Calculated properties

Cs2AuInCl6 [Pmn21], at 2 GPa by PBE => V/N 29.2 Å3/atom
Sn2ZrHfO6 [R3m] by r2SCAN => enthalpy of formation -2.68 eV atom⁻¹